tetragonal AlPd4Sc3 (space group I4/mmm) by r²SCAN -> unscreened Drude plasma energy 5.03 eV, lowest of the three principal unscreened plasma energies 4.95 eV, energy of the lowest plasmon mode 12.44 eV, localised surface plasmon Q factor (−ε1/ε2) for 633 nm light 1.1, absorptance averaged over the solar spectrum in the opaque limit 36 %, daylight transmittance of a 10 nm film 58 %
TiNbB3 (space group Cmcm) by r²SCAN -> unscreened Drude plasma energy 3.97 eV, lowest of the three principal unscreened plasma energies 3.72 eV, energy of the lowest plasmon mode 22.83 eV, absorptance averaged over the solar spectrum in the opaque limit 43 %, daylight transmittance of a 10 nm film 22 %, hyperbolic bandwidth 0.00 eV
tetragonal Zn3Ni4Ta (space group P4/mmm) by r²SCAN -> unscreened Drude plasma energy 5.20 eV, energy of the lowest plasmon mode 14.47 eV, localised surface plasmon Q factor (−ε1/ε2) for 633 nm light 0.42, absorptance averaged over the solar spectrum in the opaque limit 36 %, daylight transmittance of a 10 nm film 29 %, hyperbolic bandwidth 0.00 eV
tetragonal Pd3RhCa2Sb4 (space group P-4m2) by r²SCAN -> unscreened Drude plasma energy 4.01 eV, lowest of the three principal unscreened plasma energies 2.30 eV, energy of the lowest plasmon mode 13.65 eV, localised surface plasmon Q factor (−ε1/ε2) for 633 nm light 0.70, absorptance averaged over the solar spectrum in the opaque limit 40 %, daylight transmittance of a 10 nm film 50 %
orthorhombic Au4AgPt (space group Cmmm) by r²SCAN -> unscreened Drude plasma energy 6.65 eV, lowest of the three principal unscreened plasma energies 6.26 eV, localised surface plasmon Q factor (−ε1/ε2) for 633 nm light 0.58, absorptance averaged over the solar spectrum in the opaque limit 31 %, daylight transmittance of a 10 nm film 30 %, hyperbolic bandwidth 0.00 eV
tetragonal AgMg5 (space group P4/mmm) by r²SCAN -> unscreened Drude plasma energy 7.30 eV, lowest of the three principal unscreened plasma energies 7.20 eV, energy of the lowest plasmon mode 10.19 eV, localised surface plasmon Q factor (−ε1/ε2) for 633 nm light 2.3, absorptance averaged over the solar spectrum in the opaque limit 13 %, daylight transmittance of a 10 nm film 22 %
tetragonal Cd3AgPd2 (space group P4/mmm) by r²SCAN -> unscreened Drude plasma energy 7.42 eV, lowest of the three principal unscreened plasma energies 6.93 eV, localised surface plasmon Q factor (−ε1/ε2) for 633 nm light 1.8, absorptance averaged over the solar spectrum in the opaque limit 24 %, daylight transmittance of a 10 nm film 49 %, hyperbolic bandwidth 0.00 eV
hexagonal TiNi2Si (space group P6_3/mmc) by r²SCAN -> unscreened Drude plasma energy 2.97 eV, lowest of the three principal unscreened plasma energies 2.06 eV, energy of the lowest plasmon mode 17.08 eV, absorptance averaged over the solar spectrum in the opaque limit 48 %, daylight transmittance of a 10 nm film 17 %, hyperbolic bandwidth 0.03 eV
orthorhombic Pd3Ru3Nb2 (space group Pmmm) by r²SCAN -> unscreened Drude plasma energy 4.96 eV, lowest of the three principal unscreened plasma energies 4.00 eV, energy of the lowest plasmon mode 9.43 eV, localised surface plasmon Q factor (−ε1/ε2) for 633 nm light 0.01, absorptance averaged over the solar spectrum in the opaque limit 34 %, daylight transmittance of a 10 nm film 9 %
monoclinic Bi3Te2Se2 (space group C2/m) by r2SCAN+rVV10 -> unscreened Drude plasma energy 3.94 eV, lowest of the three principal unscreened plasma energies 2.36 eV, energy of the lowest plasmon mode 6.35 eV, absorptance averaged over the solar spectrum in the opaque limit 46 %, daylight transmittance of a 10 nm film 13 %, hyperbolic bandwidth 0.35 eV
cubic ordered Mo3Ge0.5Si0.5 (space group Pm-3) by r²SCAN -> unscreened Drude plasma energy 5.80 eV, energy of the lowest plasmon mode 22.47 eV, absorptance averaged over the solar spectrum in the opaque limit 38 %, daylight transmittance of a 10 nm film 13 %, mean interband ε″ (800–2500 nm) 38
hexagonal Rh6CaGe3Si (space group P-6m2) by r²SCAN -> unscreened Drude plasma energy 3.30 eV, energy of the lowest plasmon mode 19.47 eV, absorptance averaged over the solar spectrum in the opaque limit 44 %, daylight transmittance of a 10 nm film 25 %, hyperbolic bandwidth 0.00 eV, mean interband ε″ (800–2500 nm) 35